Calculated properties

MgGaSn [P-1] | r²SCAN | absorption of a small sphere in water (400 to 700 nm): 11 μm²/μm³ | absorption of a small sphere in water (700 to 1350 nm): 2.4 μm²/μm³
scheelite-type KIO4 | r²SCAN | gap slope with pressure: -7.0 meV/GPa | calculated gap slope with log volume: 0.18 eV | calculated least direct gap slope with log volume: 0.24 eV | hydrostatic bulk modulus: 26.1 GPa
MnB2S4O16 [P21/c] | r2SCAN+U | nearest neighbours (S–O): 1.42 Å | nearest neighbours (B–O): 1.44 Å | nearest neighbours (Mn–O): 2.14 Å
NaTlIn2I4 [P2/m] | r2SCAN with spin–orbit coupling | r2SCAN gap with the coupling: 1.42 eV
Li4TiIrO6 [C2] | r²SCAN | electrons per atom (filled shells, Ti 3d): 2.0 | band centre from the valence band top (filled shells, Ti 3d): -4.73 eV | electrons per atom (filled shells, Ir 5d): 6.7 | band centre from the valence band top (filled shells, Ir 5d): -3.76 eV | electrons per atom (filled shells, O 2p): 5.1 | band centre from the valence band top (filled shells, O 2p): -4.03 eV
Ba2Ir2Zn [Immm] | r²SCAN | energy of formation: -0.26 eV per atom
La4Cu2Ag5 [P2/m] | r²SCAN | resistivity times mean free path along worst axis: 20.2 ×10⁻¹⁶ Ω m²
Ag9ZnIn2 [P4/mmm] | r²SCAN | volume: 17.7 Å³ per atom
Y4Rh4Ga [C2/m] | r²SCAN | shear modulus: 30.2 GPa | Young's modulus: 82.8 GPa | Poisson ratio: 0.37 | density: 7.48 g/cm³ | hydrostatic bulk modulus: 107 GPa | universal anisotropy index: 0.47
Ca3Si5 [P-62m] | r²SCAN | elastic constant (C11): 117 GPa | elastic constant (C12): 22.0 GPa | elastic constant (C13): 25.8 GPa | elastic constant (C33): 102 GPa | elastic constant (C44): 37.8 GPa
La5Y3Sb8 [R-3m] | HSE | calculated band gap: 0.00 eV
CaLa2Ni9 [R3m] | r²SCAN | plasma frequency: 2.41 eV | rms Fermi velocity: 2.31 ×10⁵ m/s | resistivity times mean free path: 20.8 ×10⁻¹⁶ Ω m² | lowest plasma frequency: 2.12 eV | highest plasma frequency: 2.55 eV | resistivity times mean free path along best axis: 19.1 ×10⁻¹⁶ Ω m²
BaThS3 [Pnma] | r2SCAN+rVV10 | energy of formation: -2.40 eV per atom
Sc2TiRu3 [P4/mmm] | r²SCAN | mean interband ε2 from 800 to 2500 nm: 11
KHg2RhCl8 [P-1] | r2SCAN+rVV10 | electrons per atom (filled shells, K 3p): 6.0 | band centre from the valence band top (filled shells, K 3p): -12.32 eV | electrons per atom (filled shells, Hg 5d): 10 | band centre from the valence band top (filled shells, Hg 5d): -5.81 eV | electrons per atom (filled shells, Rh 4d): 7.6 | band centre from the valence band top (filled shells, Rh 4d): -2.16 eV
LaNb2Ga4 [I4/mmm] | r²SCAN | states at the Fermi level per eV per atom of its element (La 5d): 0.54 | states at the Fermi level per eV per atom of its element (La 4f): 0.068 | states at the Fermi level per eV per atom of its element (Nb 4d): 1.25 | states at the Fermi level per eV per atom of its element (Ga 4s): 0.020 | states at the Fermi level per eV per atom of its element (Ga 4p): 0.18
TiSnF6 [P2/c] | r2SCAN+rVV10 | electron mass (at 18° from c): 3.8 m_e | electron mass (at 18° from the normal to the bc plane): 4.6 m_e | electron mass (along b): 7.0 m_e
WOCl3 [P42/mnm] | r2SCAN+U+rVV10 shifted to the HSE06 gap | refractive index at long wavelengths: 2.26 | electronic permittivity: 5.12 | refractive index at 589 nm: 2.52 | birefringence at long wavelengths: 0.099 | birefringence at 589 nm: 0.128 | onset of direct absorption at 1 per μm: 1.57 eV
Y6Cu5Ga [Cmmm] | r²SCAN | permittivity at 633 nm (ε1): -1.4 | permittivity at 633 nm (ε2): 9.3
Ag3Ga3Al2 [C2/m] | r²SCAN | mean Bader basin volume (Ag): 22.5 Å³ | mean Bader basin volume (Ga): 19.0 Å³ | mean Bader basin volume (Al): 11.5 Å³
Y3ScZn2 [Pmc21] | r²SCAN | bulk modulus: 58 GPa
BiInTe3 [P21/m] | r2SCAN+rVV10 | quadrupole coupling size (In): 174 MHz | highest NQR line (In): 28.8 MHz
FeSi [P21/c] | r²SCAN | net moment: 0.00 μB per atom [experiment: FeSi (phase not stated): saturation moment per atom = 0.1 μB (5 K, disordered alloy, per Fe atom, magnetisation measurements)]
CaMn4Al8 [I4/mmm] | r²SCAN | volume: 16.0 Å³ per atom
Hg(HF2)2 [Fddd] | r²SCAN | mean electron mass: 0.48 electron masses
EuBi2S4 [Pnma] | r²SCAN | energy above hull: 20 meV/atom | cohesive energy: 3.65 eV/atom | density: 6.69 g/cm³ | formation energy with spin-orbit coupling: -0.917 eV/atom
Fe [R-3m] | r²SCAN | electrons per atom (filled shells, Fe 3d): 6.7 | band centre from the Fermi level (filled shells, Fe 3d): -2.74 eV
Ba5Sr12Ca [Cmmm] | r²SCAN | elastic constant (C44): 2.8 GPa | elastic constant (C55): 11.4 GPa | elastic constant (C66): 12.4 GPa
Bi7Ta3O18 [C2/m] | r²SCAN | electron mass (along b): 1.0 m_e | electron mass (at 5° from the normal to the ab plane): 6.5 m_e | electron mass (at 5° from a): 9.0 m_e
LaAgGa [P-6m2] | r²SCAN | absorption of a small sphere in water (400 to 700 nm): 21 μm²/μm³ | absorption of a small sphere in water (700 to 1350 nm): 4.8 μm²/μm³
Cs2AgTaS4 [Fddd] | r2SCAN+rVV10 shifted to the HSE06 gap | refractive index at long wavelengths: 2.08 | electronic permittivity: 4.33 | refractive index at 589 nm: 2.18 | birefringence at long wavelengths: 0.101 | birefringence at 589 nm: 0.118 | Abbe number: 15
Na2Mn2Cl3F3 [R32] | r2SCAN+U | electron density of states mass: 0.48 m_e | effective density of conduction states at 300 K: 8.2e+18 per cm³ | distance to the next conduction band of its spin: 0.78 eV | hole mass: 9.0 m_e | hole density of states mass: 13 m_e | effective density of valence states at 300 K: 1.2e+21 per cm³